the gas-phase dissociative electron attachment e⁻ + ZrH2Cl2 → ZrHCl2⁻ + H | CCSD(T)//ωB97X-D3(BJ) (remark: not checked against measurements; a ground state's spin is unsure) | thermodynamic energy threshold E_thr at 0 K 1.73 eV
capture of a free electron by vapor-phase W(CF₃)Cl₅ with dissociation to WCl₅⁻ + CF₃ | r2SCAN-D4//ωB97X-D3(BJ) (remark: not checked against measurements) | thermodynamic energy threshold E_thr at 0 K -2.12 eV
the gas-phase dissociative ionization e⁻ + GaMe2(NMe3) → GaMe(NMe3)⁺ + CH3 + 2 e⁻ | PBE0-D3(BJ)//ωB97X-D3(BJ) (remark: not checked against measurements) | thermodynamic energy threshold E_thr at 0 K 7.96 eV
gas-phase dissociative electron attachment e⁻ + WO2(OMe)2 → WO(OMe)2 + O⁻ | B2GP-PLYP-D3(BJ)//ωB97X-D3(BJ) (remark: not checked against measurements) | thermodynamic energy threshold E_thr at 0 K 5.69 eV
the gas-phase dissociative ionization e⁻ + ZrOF → ZrF + O⁺ + 2 e⁻ | r2SCAN-D4//ωB97X-D3(BJ) (remark: not checked against measurements; a ground state's spin is unsure) | thermodynamic energy threshold E_thr at 0 K 21.56 eV
gas-phase dissociative electron attachment e⁻ + MoCpCl2 → MoCl2⁻ + Cp | ωB97M-V//ωB97X-D3(BJ) (remark: not checked against measurements) | thermodynamic energy threshold E_thr at 0 K 1.44 eV
gas-phase dissociative ionization e⁻ + SiCl2(SMe2) → SiCl(SMe2)⁺ + Cl + 2 e⁻ | ωB97M-V//ωB97X-D3(BJ) (remark: not checked against measurements) | thermodynamic energy threshold E_thr at 0 K 10.44 eV
the gas-phase ion-pair formation e⁻ + SF4Br → SF3Br⁺ + F⁻ + e⁻ | PBE0-D3(BJ)//ωB97X-D3(BJ) (remark: not checked against measurements; a species has a lower, rearranged form; the neutral has a lower form) | thermodynamic energy threshold E_thr at 0 K 8.12 eV
the gas-phase dissociative electron attachment e⁻ + TiClBr3 → TiClBr2⁻ + Br | B2GP-PLYP-D3(BJ)//ωB97X-D3(BJ) (remark: not checked against measurements) | thermodynamic energy threshold E_thr at 0 K 1.36 eV
Mo(CO)₃⁻ formation from gaseous Mo(C₂H₄)(CO)₃ by electron-induced dipolar dissociation with loss of C₂H₄⁺ | PBE0-D3(BJ)//ωB97X-D3(BJ) (remark: not checked against measurements) | thermodynamic energy threshold E_thr at 0 K 10.27 eV
gas-phase dissociative ionization e⁻ + Hf(MeCp)2Me(OMe) → Hf(MeCp)2(OMe) + CH3⁺ + 2 e⁻ | ωB97M-V//ωB97X-D3(BJ) (remark: not checked against measurements) | thermodynamic energy threshold E_thr at 0 K 12.60 eV
gas-phase dissociative ionization e⁻ + MoCp(CO)(NO) → MoCp(NO)⁺ + CO + 2 e⁻ | ωB97M-V//ωB97X-D3(BJ) (remark: not checked against measurements; the double hybrid and the other functionals disagree; spin-contaminated) | thermodynamic energy threshold E_thr at 0 K 8.32 eV
gas-phase dissociative ionization e⁻ + GeMe3F → GeMe2F + CH3⁺ + 2 e⁻ | CCSD(T)//ωB97X-D3(BJ) (remark: not checked against measurements) | thermodynamic energy threshold E_thr at 0 K 13.34 eV
electron attachment to an isolated CrO₂(NH₂)₂ molecule with dissociation into neutral CrO₂(NH₂) and the NH₂⁻ anion | CCSD(T)//ωB97X-D3(BJ) (remark: not checked against measurements; some of this molecule's thresholds have a large triples correction; a structure keeps a stray imaginary mode; spin-contaminated) | thermodynamic energy threshold E_thr at 0 K 2.28 eV
the gas-phase dissociative electron attachment e⁻ + WF6 → WF5⁻ + F | CCSD(T)//ωB97X-D3(BJ) (remark: not checked against measurements; some of this molecule's thresholds have a large triples correction) | thermodynamic energy threshold E_thr at 0 K 2.62 eV
the gas-phase dissociative ionization e⁻ + HNEtMe → CH2NHMe + CH3⁺ + 2 e⁻, parent molecule: ethylmethylamine | B2GP-PLYP-D3(BJ)//ωB97X-D3(BJ) (remark: this method's mean absolute error is over its lab check's limit) | thermodynamic energy threshold E_thr at 0 K 13.12 eV
gas-phase ion-pair formation e⁻ + TiCl3(NHtBu) → TiCl3⁻ + NHtBu⁺ (rearranged) + e⁻ | PBE0-D3(BJ)//ωB97X-D3(BJ) (remark: not checked against measurements) | thermodynamic energy threshold E_thr at 0 K 6.16 eV
gas-phase dissociative ionization e⁻ + BMe2F → BMe2 + F⁺ + 2 e⁻ | r2SCAN-D4//ωB97X-D3(BJ) (remark: not checked against measurements) | thermodynamic energy threshold E_thr at 0 K 24.65 eV
the gas-phase dissociative ionization e⁻ + Mo(NtBu)(NH2) → Mo(NtBu) + NH2⁺ + 2 e⁻ | r2SCAN-D4//ωB97X-D3(BJ) (remark: not checked against measurements; a ground state's spin is unsure) | thermodynamic energy threshold E_thr at 0 K 15.38 eV
gas-phase electron–NCO collision process yielding the CO⁺ fragment ion, a neutral N atom and 2 free electrons, parent molecule: the neutral radical of the isocyanato ligand | r2SCAN-D4//ωB97X-D3(BJ) (remark: not checked against measurements) | thermodynamic energy threshold E_thr at 0 K 16.71 eV
formation of the SiFCl₂⁺/I⁻ ion pair in electron collisions with free SiFCl₂I molecules | B2GP-PLYP-D3(BJ)//ωB97X-D3(BJ) (remark: not checked against measurements) | thermodynamic energy threshold E_thr at 0 K 8.39 eV
gas-phase ion-pair formation e⁻ + CoMe(CO)3 → Co(CO)3⁺ + CH3⁻ + e⁻ | r2SCAN-D4//ωB97X-D3(BJ) (remark: not checked against measurements; a ground state's spin is unsure) | thermodynamic energy threshold E_thr at 0 K 9.62 eV
gas-phase electron-impact dissociative ionization RuH₂(CO) + e⁻ → RuH₂⁺ (rearranged) + CO + 2e⁻ | r2SCAN-D4//ωB97X-D3(BJ) (remark: not checked against measurements) | thermodynamic energy threshold E_thr at 0 K 10.52 eV
gas-phase dissociative ionization e⁻ + AlH(OMe)2 → Al(OMe)2⁺ + H + 2 e⁻ | ωB97M-V//ωB97X-D3(BJ) (remark: not checked against measurements) | thermodynamic energy threshold E_thr at 0 K 10.46 eV
loss of F⁻ from CFCl₃ on gas-phase electron attachment to leave neutral CCl₃ | ωB97M-V//ωB97X-D3(BJ) (remark: not checked against measurements) | thermodynamic energy threshold E_thr at 0 K 1.20 eV
gas-phase dissociative ionization e⁻ + GaMe2(SH) → GaMe(SH) + CH3⁺ + 2 e⁻ | r2SCAN-D4//ωB97X-D3(BJ) (remark: not checked against measurements) | thermodynamic energy threshold E_thr at 0 K 13.08 eV
gas-phase dissociative ionization e⁻ + Si(nBu)Cl2 → SiCl2 + nBu⁺ (rearranged) + 2 e⁻ | ωB97M-V//ωB97X-D3(BJ) (remark: not checked against measurements) | thermodynamic energy threshold E_thr at 0 K 8.74 eV
the gas-phase dissociative ionization e⁻ + Nb(OEt) → Nb + OEt⁺ (rearranged) + 2 e⁻ | ωB97M-V//ωB97X-D3(BJ) (remark: not checked against measurements) | thermodynamic energy threshold E_thr at 0 K 10.39 eV
gas-phase dissociative ionization e⁻ + PH2Et → PH2 + C2H5⁺ + 2 e⁻ | CCSD(T)//ωB97X-D3(BJ) (remark: not checked against measurements) | thermodynamic energy threshold E_thr at 0 K 11.01 eV
gas-phase dissociative electron attachment e⁻ + styrene → C8H7 (SMILES [CH]=Cc1ccccc1) + H⁻ | B2GP-PLYP-D3(BJ)//ωB97X-D3(BJ) (remark: not checked against measurements) | thermodynamic energy threshold E_thr at 0 K 4.21 eV
gas-phase dissociative ionization e⁻ + Cu(OtBu) → Cu + OtBu⁺ (rearranged) + 2 e⁻ | B2GP-PLYP-D3(BJ)//ωB97X-D3(BJ) (remark: not checked against measurements) | thermodynamic energy threshold E_thr at 0 K 8.52 eV
Mn–O bond cleavage on electron attachment to gas-phase MnO giving O⁻ and neutral Mn | r2SCAN-D4//ωB97X-D3(BJ) (remark: not checked against measurements) | thermodynamic energy threshold E_thr at 0 K 3.33 eV